DFT results

r2SCAN gives Cl substituting for N in a stack of amorphous HfO2 sandwiched between TiN(001) electrodes, with 5.2 nm⁻² of excess O (in the electrode's outer plane at interface 1, at a site bonded to 1 Hf + 5 Ti, 8.6×10¹³ per cm²) (remark: one site in one model; includes another atom's leaving its site) a closest-neighbor bond length of the Cl atom, to Ti of 2.4 Å and a Bader effective charge of the Cl atom (negative = electrons gained) of -0.75 e.